compound, space group, functional, volume [Å3/atom]
tetragonal Ta3Ru, P4/mmm, mBEEF, 16
tetragonal K2SiN2, I4/mmm, DFT-PBEsol, 21
cubic MoRu, Pm-3m, DFT-PBEsol, 15
orthorhombic ScAgAl, Amm2, PET-OMat-S (machine-learned potential), 19